Crystal & Space group & Functional & E$_{form}$ [eV per atom] \\
\hline
Na$_{3}$(SeO$_{4}$)F & P-43m & r²SCAN & -1.78 \\